RbBaSb (F-43m, cubic), (111) surface plane by r²SCAN -> surface energy γ 0.23 J/m2
LiNbO3-type manganese titanate, (01-15) surface plane by r²SCAN+U -> surface energy γ 1.26 J/m2
InAl3As4 (Pmn21), (110) surface by r²SCAN+rVV10 -> surface energy γ 0.83 J/m2
ZrNb8 (P-31m, trigonal), (3-1-21) surface plane by r²SCAN -> surface energy γ 2.22 J/m2
NaSbSe2 (C2/c, monoclinic), (010) surface plane by r²SCAN -> surface energy γ 0.22 J/m2
Si5C2N4 (Cmc21), (001) surface by r²SCAN -> surface energy γ 2.67 J/m2
PbBiTe4 (P-3m1, trigonal), (01-14) surface plane by r²SCAN -> surface energy γ 0.27 J/m2
Sr2BiF2 (I4/mmm, tetragonal), (114) surface plane by r²SCAN+rVV10 -> surface energy γ 0.74 J/m2
FeCoGe2 (P2_1, monoclinic), (10-2) surface plane by r²SCAN -> surface energy γ 1.20 J/m2
ZrIrIn (P-62m, hexagonal), (20-21) surface plane by r²SCAN -> surface energy γ 1.65 J/m2
Li3NiIr5Zn (Cm), (001) surface, no spin by GGA-PBEsol -> surface energy γ 1.73 J/m2
Ba7HfZr6O21 (R-3, rhombohedral), (40-41) surface plane by r²SCAN -> surface energy γ 1.45 J/m2
Rb4Pt3S5 (R3c, rhombohedral), (0001) surface plane by r²SCAN -> surface energy γ 0.15 J/m2
(B3P4H16)(BF4) (P1), (011) surface by r²SCAN+rVV10 -> surface energy γ 0.19 J/m2
ordered BiBr2.5Cl0.5 (Pm, monoclinic), (22-1) surface plane by r²SCAN+rVV10 (remark: perhaps lowered by a distortion) -> surface energy γ 0.25 J/m2
KTh2Si6N11 (P4bm, tetragonal), (101) surface plane by r²SCAN -> surface energy γ 1.79 J/m2
Y2B5 (P2_1/c, monoclinic), (011) surface plane by r²SCAN -> surface energy γ 1.96 J/m2
Mg3Ga2SiO8 (P4_332, cubic), (100) surface plane by r²SCAN -> surface energy γ 1.34 J/m2
ordered In0.875Ga0.125Se (R3m, rhombohedral), (0001) surface plane by r²SCAN -> surface energy γ 0.03 J/m2
TaMo3 (Fm-3m, cubic), (110) surface plane by r²SCAN -> surface energy γ 3.04 J/m2
Mn3RhPd2 (C2/m), (101) surface by r²SCAN -> surface energy γ 1.84 J/m2
HgGeSe (P2_1/m, monoclinic), (102) surface plane by r²SCAN+rVV10 -> surface energy γ 0.38 J/m2
Ac2Ge2O7 (P-1), (001) surface by r²SCAN -> surface energy γ 0.81 J/m2
Li2NiOsIr4 (Pmm2, orthorhombic), (100) surface plane, non-spin-polarized by r²SCAN -> surface energy γ 2.00 J/m2
Y5Ru2Bi (I4/mcm), (001) surface by r²SCAN+rVV10 -> surface energy γ 0.81 J/m2
Tl2BiSc5Te10 (C2/m, monoclinic), (40-3) surface plane by r²SCAN -> surface energy γ 0.31 J/m2
Mg3Ga8Se9S6 (P1, triclinic), (10-1) surface plane by r²SCAN -> surface energy γ 0.50 J/m2
hexagonal yttrium orthoaluminate (P6_3/mmc, hexagonal), (21-30) surface plane by r²SCAN -> surface energy γ 1.01 J/m2
AgBi3O6 (P2_1/c, monoclinic), (011) surface plane by r²SCAN -> surface energy γ 0.52 J/m2
Au2SiTe3 (Cc, monoclinic), (110) surface plane by r²SCAN+rVV10 -> surface energy γ 0.37 J/m2
YInSn2 (P4/mmm, tetragonal), (111) surface plane by GGA-PBEsol -> surface energy γ 0.61 J/m2
AgZnBeAlSe4 (I-4, tetragonal), (110) surface plane by r²SCAN (remark: may be polar) -> surface energy γ 0.52 J/m2